Simulation summary

harmonic transition-state theory on RPBE//rev-vdW-DF2 run on reaction Ru(CH3)Cp(CO)2* → Ru(CH3)(CO)2* + (Cp)* on Ru(0001) precovered with 6.3 CH3 per nm², A = 1.59 nm² (remark: the layer rearranges into a higher form than its reference, and a lower one may exist; the search may have missed a lower arrangement of the layer; a lower path may have been missed; only an estimate, as no saddle converged; may be too fast, as any rise to the separated fragments isn't counted; the reactant is unbound in this method, so this means little) finished: log10 of the rate constant of the forward reaction in s⁻¹ at 200 °C = -4.8, log10 of the rate constant of the forward reaction in s⁻¹ at 300 °C = -1.6, log10 of the rate constant of the forward reaction in s⁻¹ at 400 °C = 0.8